compound & symmetry & functional & result \\
\hline
monoclinic LiNaH$_{2}$S$_{2}$ & #5 & PET-OMAD-S (machine-learned potential) & volume 18.0 Å³/atom \\
Ga2AlBAs4 & P3m1 & GGA-PBEsol & bulk modulus 78 GPa \\